Calculated properties

| formula | space group | system | functional | remark | linear-elastic shear modulus [GPa] |
|---|---|---|---|---|---|
| La2O3 | P-3m1 | A-type structure, in shear on (10-11) along [-12-10], other stresses relaxed | DFT (r2SCAN) | the indices depend on the axes' setting, which may be turned 180° about c from the usual one | 19.7 |
| GaN | P63mc, no. 186 | wurtzite phase, under pure shear stress on the (11-20) plane in the [0001] direction | DFT (r2SCAN) | - | 97 |